Computed values

| crystal | case | functional | remark | result |
|---|---|---|---|---|
| uncovered (110) face of molybdenum | C atom (bonded to H and 2 C, and to Mo of the surface) of intact adsorbed HfCp(NMe2)3, adsorbed at a surface density of 0.89 × 10¹⁴ per cm² | PBEsol ΔSCF on r2SCAN+rVV10 geometries | its lab check passed, but had no case like this; partly dissociated, with a bond stretched by over 18% | C 1s binding energy (referenced to the Fermi level, calibrated to one measured line) 284.30 eV |
| hydroxylated α-Al2O3(0001), with 15.3 bridging OH per nm² | C atom (bonded to 3 H and Al; C-Al 2.03 Å) of intact adsorbed Al2Me6, coverage 0.73 per nm² | r2SCAN ΔSCF on r2SCAN+rVV10 geometries | its lab check passed, but had no case like this; partly dissociated, with a bond stretched by over 18% | C 1s binding energy (referenced to the vacuum level of the adsorbate-free surface, calibrated to one measured line) 288.00 eV |
| clean (-111)-oriented monoclinic HfO2 surface | C atom (in C9H17N2Zr; bonded to 3 H and N; 1.7 Å above the adsorbate-free surface's top heavy atom; one of 3 alike) of the adsorbed product of the step ZrCp(NMe2)3 → Zr(C5H5)(NMe2)2* + NMe2*, adsorbed at a surface density of 0.76 × 10¹⁴ per cm² | PBEsol ΔSCF on r2SCAN+rVV10 geometries | its lab check passed, but had no case like this; the product may have lower forms | C 1s binding energy (referenced to the vacuum level of the adsorbate-free surface, calibrated to one measured line) 290.64 eV |
| TiN(111) slab capped by a complete O plane in place of the next N plane, with one O–H bond per three capping O atoms | C atom (in CHF2; bonded to H and 2 F, and to O of the surface) of reacted CF2 (turned into CHF2 (with H from the slab, on O)), adsorbed at a surface density of 1.08 × 10¹⁴ per cm² | RPBE ΔSCF on r2SCAN+rVV10 geometries | its lab check passed, but had no case like this; an idealized termination; other products may be lower | C 1s binding energy (referenced to the Fermi level, calibrated to one measured line) 291.15 eV |
| bare AlN(10-10) | C atom (bonded to 3 H and C; 2.4 Å above the adsorbate-free surface's top heavy atom; one of 2 alike) of intact adsorbed AlEt3, coverage 1.08 per nm² | r2SCAN ΔSCF on r2SCAN+rVV10 geometries | its lab check passed, but had no case like this; partly dissociated, with a bond stretched by over 18%; at best metastable, as a reacted form is lower | C 1s binding energy (referenced to the vacuum level of the adsorbate-free surface, calibrated to one measured line) 289.85 eV |
| uncovered (0001) face of ruthenium | C atom (bonded to 4 C; C-C 1.52 to 1.55 Å) of intact adsorbed 2,2,6,6-tetramethyl-3,5-heptanedione (enol), adsorbed at a surface density of 0.63 × 10¹⁴ per cm² | RPBE ΔSCF on r2SCAN+rVV10 geometries | its lab check passed, but had no case like this | C 1s binding energy (referenced to the Fermi level, calibrated to one measured line) 284.90 eV |
| low-cristobalite SiO2(101) with surface Si–CH3 species at an areal density of 4.9 nm⁻² | C atom (in CHF2; bonded to H and 2 F, and to C of the surface) of reacted CF2 (turned into CHF2 (with H from the slab, on C)), adsorbed at a surface density of 0.61 × 10¹⁴ per cm² | r2SCAN ΔSCF on r2SCAN+rVV10 geometries | its lab check passed, but had no case like this; other products may be lower | C 1s binding energy (referenced to the vacuum level of the adsorbate-free surface, calibrated to one measured line) 294.59 eV |
| bare Si(111), with adatoms and rest atoms (2×2) | C atom (bonded to 3 H and C) of intact adsorbed EtSH, coverage 0.65 per nm² | HSE06 ΔSCF on r2SCAN+rVV10 geometries | its lab check passed, but had no case like this; the real surface's full reconstruction is left out; at best metastable, as a reacted form is lower | C 1s binding energy (referenced to the vacuum level of the adsorbate-free surface, calibrated to one measured line) 290.49 eV |
| (2×1)-reconstructed Ge(100) surface with each dimer atom capped by one H | C atom (in C2H6Ga; bonded to 3 H and Ga; one of 2 alike) of reacted GaMe3 (split into C2H6Ga (on Ge) and CH3 (on Ge)), adsorbed at a surface density of 0.78 × 10¹⁴ per cm² | r2SCAN ΔSCF on r2SCAN+rVV10 geometries | its lab check passed, but had no case like this; other products may be lower | C 1s binding energy (referenced to the vacuum level of the adsorbate-free surface, calibrated to one measured line) 288.60 eV |
| hydroxylated m-ZrO2(-111) at a bridging OH coverage of 4.5 nm⁻² | C atom (in C12H10Co2O6; bonded to H, C and 2 Co) of reacted dicobalt hexacarbonyl tert-butylacetylene (rearranged), adsorbed at a surface density of 0.75 × 10¹⁴ per cm² | PBEsol ΔSCF on r2SCAN+rVV10 geometries | its lab check passed, but had no case like this; other products may be lower | C 1s binding energy (referenced to the vacuum level of the adsorbate-free surface, calibrated to one measured line) 289.77 eV |
| bare anatase-phase TiO2 (101) substrate | C atom (bonded to H and 2 C; one of 6 alike) of intact adsorbed MgCp2, adsorbed at a surface density of 0.86 × 10¹⁴ per cm² | r2SCAN ΔSCF on r2SCAN+rVV10 geometries | its lab check passed, but had no case like this; partly dissociated, with a bond stretched by over 18% | C 1s binding energy (referenced to the vacuum level of the adsorbate-free surface, calibrated to one measured line) 288.79 eV |
| bare Si0.5Ge0.5(100), with buckled dimers (p(2×2)) | C atom (bonded to H and 2 C; C-C 1.38 to 1.43 Å) of intact adsorbed Ru(EtCp)2, coverage 0.82 per nm² | r2SCAN ΔSCF on r2SCAN+rVV10 geometries | its lab check passed, but had no case like this; one random arrangement of the alloy; partly dissociated, with a bond stretched by over 18%; less sure, as electrons probably drifted into a level that the hole pulls down | C 1s binding energy (referenced to the vacuum level of the adsorbate-free surface, calibrated to one measured line) 289.09 eV |